Simulation summary

amorphous Ga2O3, O atom (bonded to 3 Ga; 2.84 Å from the defect) at interstitial H (charge -1; as H on metal; nearest metals Ga at 1.5 Å, Ga at 2.6 Å, Ga at 3.4 Å, Ga at 3.4 Å and Ga at 3.5 Å); LAK on r2SCAN geometries (remark: such values missed their lab check; a learned potential made the glass; usually not the lowest form at this charge); quadrupole coupling C_Q of ¹⁷O: 4.67 MHz
otherwise H-covered Si(001)-2×1, reaction CH3* + H* → CH4(g) (recombinative desorption) at facing atoms of two dimer rows (Si-CH3 and Ge-H), 2.36 nm² cell; r2SCAN+rVV10 (remark: its k-points omit Γ, so the gap may be too wide); highest occupied level of the slab (before the step, relative to vacuum): -5.29 eV; lowest unoccupied level of the slab (before the step, relative to vacuum): -3.32 eV; highest occupied level of the slab (after the step, with any gaseous product gone, relative to vacuum): -5.12 eV
SiH3CH3* splitting into CH3* and SiH3* on the (111) facet of C54-TiSi2, Si-terminated, with 17.6 Ti per nm² preadsorbed, 1.36 nm² cell; harmonic transition-state theory on optB88-vdW//rev-vdW-DF2 (remark: the same calculation in rev-vdW-DF2 missed its lab check on clean surfaces' barriers; the program warned about an electronic state; an adsorbed state may be short-lived; the barrier may be far too high, as the path may not begin at the reactant's lowest pose; the path may rise further; only an estimate, as no saddle converged; further bonds break past the saddle); log10 of the backward rate constant in s⁻¹ (300 °C, per site at unit coverages): -5.9
Ta diffusion along the coincidence interface of Mo(110) with β-Si3N4(0001), matched at 15:2 surface cells, rotated by 19.5°, Si3N4 strained by 3.6% and 1.5%; RPBE (remark: the same calculation in r2SCAN missed its lab check; an idealized interface); migration barrier of the pair of substitutional Ta and a vacancy on Mo sites (along [-111]): 2.99 eV; migration barrier of the pair of substitutional Ta and a vacancy on Mo sites (along [1-12]): 2.99 eV; migration barrier of the Ta interstitial or interstitialcy (along [-111]): 4.51 eV; migration barrier of the Ta interstitial or interstitialcy (along [1-12]): 4.36 eV
reaction Cu(cyclo[CCHCHCHCH])(P(CH3)3)* → Cu(P(CH3)3)* + cyclo[CCHCHCHCH]* on Al-terminated θ-CuAl2(001); optB88-vdW//rev-vdW-DF2 (remark: the same calculation in rev-vdW-DF2 missed its lab check; no saddle, as the path falls straight to the products); energy of the proposed path's top above the adsorbed reactant: 0.09 eV
gaseous GeH2(GeH3), name: (germyl)dihydridogermanium; G0W0@ωB97X-D3(BJ)//ωB97X-D3(BJ) (remark: not checked against measurements); binding energy of occupied level 7 (counted from the highest, with levels of like energy grouped): 16.8 eV; binding energy of occupied level 8 (counted from the highest, with levels of like energy grouped): 17.3 eV; binding energy of occupied level 9 (counted from the highest, with levels of like energy grouped): 19.1 eV
Ru diffusion along the fcc Cu Σ3[1-10](112) STGB; r²SCAN (remark: this method missed its lab check); segregation energy from its most stable site in bulk Cu (negative if bound): -0.08 eV
the aqueous cleavage of the Zr-O bond of Zr(OSiH3)2(OH)-OSiH3 (a cluster model of a silicate of Zr) by HF2⁻, 3 further explicit waters, etchant at 1 mol/L, a path on which the metal first binds the new group; r2SCAN-D4/SMD//B3LYP-D4 (remark: this method missed its lab check; the change with temperature is unreliable; another path, with a much lower barrier, may be taken instead; the metal has fewer neighbors than in many solids, so may react far more easily than its film; the metal may hold too few waters; ωB97M-V's barriers on metals are below measured ones; forms with a further bridge, which can be much lower, were left out); log10 of the Eyring rate per bond in s⁻¹ (80 °C, 1 mol/L of etchant): 4.6
α-phase Al2O3(0001) surface after hydroxylation, with an areal density of bridging OH of 15.3 nm⁻², reaction O-AlEt2* + O3 → O-AlEt(CH2CH2-OOOH)* (oxidant's insertion; following O-H* + AlEt3 → O-AlEt2* + C2H6; the grafted Al is bonded to one O and one OH of the surface), 1.37 nm² cell; transition-state theory on HSE06-D3(BJ)//r2SCAN+rVV10 (remark: not checked against measurements; a barrierless path may exist; a lower path may exist; one determinant describes ozone poorly); log10 of the rate of crossing the barrier in s⁻¹ (from the gas at 1 Torr, per free site, 100 °C): 3.4; log10 of the rate of crossing the barrier in s⁻¹ (from the gas at 1 Torr, per free site, 200 °C): 3.1; log10 of the rate of crossing the barrier in s⁻¹ (from the gas at 1 Torr, per free site, 300 °C): 2.9; log10 of the rate of crossing the barrier in s⁻¹ (from the gas at 1 Torr, per free site, 400 °C): 2.8
amorphous In-Zn oxide (In:Zn = 2:1), O atom (bonded to 3 In and 2 Zn; to 2 In and 2 Zn without the defect; 3.27 Å from the defect) at an O vacancy (charge +2; the missing O was bonded to 2 In and 1 Zn; nearest metals In at 2.1 Å, Zn at 2.4 Å, In at 3.0 Å, Zn at 3.0 Å and In at 3.2 Å); LAK on r2SCAN geometries (remark: such values missed their lab check; a learned potential made the glass; includes a lasting rearrangement of the glass); quadrupole coupling C_Q of ¹⁷O: 1.52 MHz
an extra Y atom in amorphous Ta2O5, charge +3, mean over cells; PBEsol on r2SCAN geometries (remark: not checked against measurements; a learned potential made the glass); barrier to migrate 10 Å from its lowest site: 2.51 eV
Ruddlesden-Popper Sr5Ti4O13 with Sr-site Ba substitution (x = 4/2 per formula unit), lowest arrangement found, stress-free, space group Fmm2; DD-PBE0 on r2SCAN+rVV10 geometries (remark: not checked against measurements); computed band gap: 3.30 eV
ordered Hf0.5Zr0.5O2 [Pc], Ta-F pair (Ta_Hf–F_O), an ordered alloy, in its lowest form at each charge; HSE (remark: the pair may not be bound; the supercell may bias an open shell's anisotropy; not checked against measurements); change in formation energy at a hydrostatic volume change of -1.5% (charge +1, Fermi level at the valence band top): -21 meV; change in formation energy at a hydrostatic volume change of +1.5% (charge +1, Fermi level at the valence band top): 15 meV; change in formation energy at -2% biaxial strain in the (001) plane (charge +1, Fermi level at the valence band top): -56 meV; change in formation energy at +2% biaxial strain in the (001) plane (charge +1, Fermi level at the valence band top): -6 meV; change in formation energy at -1% strain under uniaxial stress along [100] (charge +1, Fermi level at the valence band top): 5 meV; change in formation energy at +1% strain under uniaxial stress along [100] (charge +1, Fermi level at the valence band top): -6 meV
*SiClN(C(CH3)(NCH3))(CH3) → *Me-amd + *SiCl on CoSi2(110) (Co/Si-term.), Me-amd: N,N'-dimethylacetamidinate; optB88-vdW//rev-vdW-DF2 (remark: the same calculation in rev-vdW-DF2 missed its lab check); activation barrier from the adsorbed reactant: 0.48 eV
AlSb (F-43m) with Si on 3.12% of the Sb sites (5.4×10²⁰ cm⁻³), periodic array of neutral dopants, at the undoped r2SCAN+rVV10 lattice, no spin-orbit coupling; TASK on r2SCAN geometries (remark: not checked against measurements); computed band gap of the undoped host: 2.083 eV
cubic yttrium sesquioxide, N-N pair (N_O–N_O), charge +3, C1 symmetry, local vibrational mode: the only one, mainly a stretch of N-N; r²SCAN (remark: its lab check passed, but had no case like this); harmonic wavenumber: 1880 cm-1; harmonic wavenumber (¹⁵N in place of ¹⁴N at both of the defect's N): 1817 cm-1
Si(110), with one H on each top Si atom, then modified (added HCl: 4.8 per nm²), recoil ejection of H from the surface, kick along the outward normal to the H atom, which has 1 H-Si bond to the surface and lies 0.81 Å below the highest atom, 1.25 nm² cell at 0 K, one trajectory after a recoil of 4.299 eV; r2SCAN molecular dynamics; kinetic energy of the H along the normal (at 1.92 fs): 3.71 eV; kinetic energy of the H along the normal (at 4.11 fs): 2.31 eV; kinetic energy of the H along the normal (at 6.99 fs): 0.98 eV; kinetic energy of the H along the normal (at 11.06 fs): 0.44 eV; kinetic energy of the H along the normal (at 18.39 fs): 0.23 eV; kinetic energy of the H along the normal (at 25.87 fs): 0.19 eV
bixbyite In2O3 [Ia-3], Ga on In's site next to W on In's site, in its lowest form at each charge; HSE (remark: not checked against measurements); change in formation energy at a hydrostatic volume change of -1.5% (charge +3, Fermi level at the valence band top): -114 meV; change in formation energy at a hydrostatic volume change of +1.5% (charge +3, Fermi level at the valence band top): 101 meV; change in formation energy at -2% biaxial strain in the (001) plane in the most favourable orientation (charge +3, Fermi level at the valence band top): -82 meV; change in formation energy at +2% biaxial strain in the (001) plane in the most favourable orientation (charge +3, Fermi level at the valence band top): 167 meV; change in formation energy at -1% strain under uniaxial stress along [110] in the most favourable orientation (charge +3, Fermi level at the valence band top): -19 meV; change in formation energy at +1% strain under uniaxial stress along [110] in the most favourable orientation (charge +3, Fermi level at the valence band top): 16 meV
the reaction (CH3)2NNH2* → N(CH3)2* + NH2* on Ir(111) precovered with 7.8 Cl per nm², 1.03 nm² cell; harmonic transition-state theory on optB88-vdW//rev-vdW-DF2 (remark: the same calculation in rev-vdW-DF2 missed its lab check on clean surfaces' barriers; the barrier may be too high, as the path starts above the reactants' lowest state; the saddle has no imaginary mode on a rigid slab; the layer rearranges into a higher form than its reference, and a lower one may exist; the search may have missed a lower arrangement of the layer; any barrier to entering the layer is left out; may be too fast, as any rise to the separated fragments isn't counted); log10 of the reaction probability per collision from the gas (300 °C, if the layer doesn't block it): -6.7
hydrogenated amorphous silicon carbide (SiC:H) with 42% H (modelled as Si40C44H60), reaction Si-C + HBr → Si-Br + H-C of one molecule with one Si-C bond, at one 1.88 Å bond picked as typical, with the attacked Si bonded to 3 C and 1 Si, and the leaving C to 2 H and 2 Si at angles of 101°, 113° and 116° to the bond; PBE0-D3(BJ) on r2SCAN+rVV10 geometries (remark: the glass is a bond-switching model; a higher saddle may lie on the way); computed gap of the cell at Γ (at the transition state): 4.43 eV
amorphous Ga-Zn oxide (Ga:Zn = 2:1), Zn atom (bonded to 4 O; 3.30 Å from the defect) at an O vacancy (charge +2; the missing O was bonded to 3 Ga; nearest metals Ga at 2.5 Å, Ga at 3.3 Å, Zn at 3.3 Å, Zn at 3.4 Å and Ga at 3.5 Å); r²SCAN (remark: such values missed their lab check; a learned potential made the glass; includes a lasting rearrangement of the glass); quadrupole coupling C_Q of ⁶⁷Zn: -16.8 MHz; field-gradient asymmetry η: 0.71
reaction between adsorbed H2O and one oxygen adatom giving 2 surface-bound OH species on the aluminum-terminated (10-11) face of Ni2Al3; RPBE//rev-vdW-DF2 (remark: not checked against measurements); reaction energy (each species adsorbed separately): -0.86 eV
zinc blende ZnTe, Ge incorporated on the Zn sublattice, neutral, 1e20 defects/cm³, 300 K, relaxation-time approximation; PBEsol (partly with r2SCAN force constants) + T-matrix and Boltzmann transport (remark: the same calculation in r2SCAN missed its lab check; from a small supercell, whose images affect the defect strongly); phonon frequency (below which 50% of the heat is carried): 1.4 THz; phonon mean free path (below which 50% of the heat is carried): 54 nm
hafnium-doped wurtzite Zn0.67Mg0.33O (4.17% of the cation sites) with 4.17% compensating cation vacancies, stress-free, one quasi-random Zn28Mg16Hf2O48 cell, lowest unconstrained path found for polarization reversal in 48 formula units; HSE06 on r2SCAN+rVV10 geometries; computed band gap (at the transition state): 3.54 eV
solution-phase reaction CH3C(O)OOH + SiF3(CH2SiH3) → CH3COOH + SiF3(OCH2SiH3) (solvent: water), undissociated molecules at 1 mol/L in pure water, no explicit solvent; ωB97M-V/SMD//B3LYP-D4 (remark: checked against only a few measurements); Gibbs energy of reaction at 25 °C: -293.7 kJ/mol; electronic energy of reaction: -299.9 kJ/mol
GeH4/aminated m-HfO2(001) (3.8 μ-NH2 and 3.8 μ-OH per nm²), coverage 0.95 per nm², intact; rev-vdW-DF2//r2SCAN+rVV10 (remark: not checked against measurements; the surface is metastable, as it has a lower form); adsorption energy (negative if bound): -0.26 eV
dissociation of adsorbed SiI3CH3 to adsorbed SiI2CH3 and I on Sc/Si-terminated ScSi(010) (unit cell with c < a < b); optB88-vdW//rev-vdW-DF2 (remark: the same calculation in rev-vdW-DF2 missed its lab check; it probably has a faster way to split; an earlier saddle may be higher; a reactant or product has no intact minimum); energy of the transition state relative to the gas-phase reactant: -3.07 eV
h-boron nitride [P63/mmc], N antisite on the B site, net spin 1 μB at charge +1 and 0 μB at charge 0; HISS (remark: such values missed their lab check); relaxation energy (charge +1, from the geometry of charge 0): 1.10 eV; Huang Rhys factor (charge +1, from the geometry of charge 0): 26; effective phonon energy (charge +1, along the +1/0 configuration coordinate): 38 meV; relaxation energy (charge 0, from the geometry of charge +1): 0.87 eV; Huang Rhys factor (charge 0, from the geometry of charge +1): 11; effective phonon energy (charge 0, along the +1/0 configuration coordinate): 72 meV
B substituted at the Ti position in non-crystalline TiSi, mean over sites; RPBE on r2SCAN geometries (remark: not checked against measurements; a learned potential made the glass; sites were chosen for an easy hop of the host's atom); barrier to hop into a neighbouring Ti vacancy: 1.05 eV
molybdenum monophosphide [P-6m2], freestanding (0001) thin film (t = 3.02 nm), 19 atomic layers, both faces Mo-terminated, with 5.5 H atoms/nm² adsorbed in an ordered layer on the top face, 300 K, current along [11-20], by projection on atomic spheres; r²SCAN; share of the ballistic conductance (layer 6 from the top, P): 0.5 %; share of the ballistic conductance (layer 7 from the top, Mo): 8.1 %; share of the ballistic conductance (layer 8 from the top, P): 0.5 %; share of the ballistic conductance (layer 9 from the top, Mo): 7.9 %; share of the ballistic conductance (layer 10 from the top, P): 0.5 %; share of the ballistic conductance (layer 11 from the top, Mo): 8.0 %
amorphous InGaZnO4 of low density (5.24 g/cm³), O atom (neighbours Ga at 1.84 Å (which has 4 O), Zn at 1.94 Å (4 O), In at 2.05 Å (3 O); 3.66 Å from the defect) at an O vacancy holding one H (charge 0; as H on metal; the missing O was bonded to 2 In and 2 Zn; nearest metals Zn at 1.8 Å, Zn at 2.0 Å, Ga at 3.3 Å, In at 3.3 Å and In at 3.4 Å); HSE06 on r2SCAN geometries (remark: not checked against measurements; a learned potential made the glass; it may ionize in a larger cell; this form is never the stable one in HSE06); isotropic ¹⁷O hyperfine coupling: -83.0 MHz; principal ¹⁷O hyperfine value (smallest in size): -66.0 MHz; principal ¹⁷O hyperfine value (middle in size): -66.0 MHz; principal ¹⁷O hyperfine value (largest in size): -117 MHz
α-cristobalite SiO2(101) with 4.9 single silanols per nm², C atom (in C7H17HfN2O2; bonded to H and 2 O) of the adsorbed product of the step O-Hf(NEtMe)3* + HCOOH → O-Hf(NEtMe)2(O2CH)* + HNEtMe (earlier: Hf(NEtMe)4 binds at O-H and loses NEtMe as HNEtMe), coverage 0.61 per nm²; r2SCAN ΔSCF on r2SCAN+rVV10 geometries (remark: not checked against measurements; the product may have lower forms; less sure, as electrons probably drifted into a level that the hole pulls down); core-level C 1s binding-energy shift (relative to C bonded to H and 2 O in gaseous HCOOH): -1.32 eV; final-state (screening) part of the C 1s shift (relative to C bonded to H and 2 O in gaseous HCOOH): -2.20 eV